Computed values

Ga4Zn3PdY2 (P-4m2); DFT (r2SCAN); compression modulus: 93 GPa